DFT results

r2SCAN meta-GGA run on Sn2OFBr (Cmme), [010]–[001] shear strain: +1.8% finished: lowest optical phonon at the zone centre (negative if imaginary) = 47.09 cm⁻¹, mean electronic relative permittivity = 5.512, long-wavelength refractive index (mean over directions) = 2.348
r2SCAN+D3(BJ) run on silicon diselenide (Ibam) (remark: doubtful: it relaxed to a cell whose proportions differ from the given one's by over 8%) finished: lowest optical phonon at the zone centre (negative if imaginary) = 51.56 cm⁻¹, mean lattice thermal conductivity at 300 K = 5.871 W/(m K), mean lattice thermal conductivity at 300 K with a single isotope of each element = 6.129 W/(m K)
r2SCAN meta-GGA run on AlGaSrTeSe3 (Aem2) finished: lowest optical phonon at the zone centre (negative if imaginary) = 45.10 cm⁻¹, mean electronic relative permittivity = 5.784, long-wavelength refractive index (mean over directions) = 2.405
PET-OMat-S (machine-learned potential) run on LaAu2Sn2 (P21/m) finished: lowest optical phonon at the zone centre (negative if imaginary) = 23.48 cm⁻¹
HSE06+D3(BJ) run on Sn2S2SeTe (P3m1) finished: lowest optical phonon at the zone centre (negative if imaginary) = 30.11 cm⁻¹
GGA-PBEsol run on AuSr2As (R-3m) finished: lowest optical phonon at the zone centre (negative if imaginary) = 62.44 cm⁻¹
PET-OMat-S (machine-learned potential) run on CuNiBa (P-6m2) finished: lowest optical phonon at the zone centre (negative if imaginary) = 93.98 cm⁻¹
r2SCAN meta-GGA run on BiSnPd4 (F-43m) finished: lowest optical phonon at the zone centre (negative if imaginary) = -93.77 cm⁻¹
HSE06 hybrid DFT run on ZnMg5S2Te4 (P3m1), +2.4% biaxial strain parallel to (0001), zero out-of-plane strain finished: lowest optical phonon at the zone centre (negative if imaginary) = 26.35 cm⁻¹
MACE-MPA-0 (machine-learned potential) run on Hf3ZrIn2C2 (P3m1) finished: lowest optical phonon at the zone centre (negative if imaginary) = 49.33 cm⁻¹
GGA-PBEsol run on Pt2TiZrSi2 (P-4m2) finished: lowest optical phonon at the zone centre (negative if imaginary) = 104.7 cm⁻¹
GGA-PBEsol run on In3GaB2P6 (P3m1) finished: lowest optical phonon at the zone centre (negative if imaginary) = 36.76 cm⁻¹